With PBE0@PBE, we obtain for AsIr2S2Sb(001) surface in P2_1, #4 (5.9 Å film) a theoretical energy band gap of 1.63 eV.
With optB88-vdW, we obtain for a two-dimensional crystal of TaSe2 (tantalum diselenide) in P6_3/mmc, #194 (2 layers) a cleavage energy of 0.43 J/m2.
With GGA-PBE, we obtain for a neutral Sn vacancy in SnSi2O6 in C2/c (36-atom cell, from the pure elements) (remark: doubtful: it includes the strain energy of another functional's geometry) a defect formation energy of 11.54 eV.
With LDA, we obtain for a neutral S_Pt center in PtS3TeW in P3m1, #156 (24-atom cell) a N(E) within ~0.4 eV of EF of 0.384 states/eV per atom.
Calculations on CSi3 in R3m, #160 with GGA-PBE yield a theoretical energy band gap of 0.00 eV.
Calculations on the (010) surface of InGaAsP in Pmc21 (21.5 Å film) with GGA-PBE yield a conduction band minimum below the vacuum level of 4.24 eV.
Calculations on cubic silver oxide(111) surface (8.2 Å film) with GGA-PBEsol yield a surface formation energy of 0.60 J/m2.
Calculations on the (010) surface of Nb2AsP in Imm2 (6.8 Å film) with revPBE+SOC yield a N(E) within ~0.2 eV of EF of 0.577 states/eV per atom.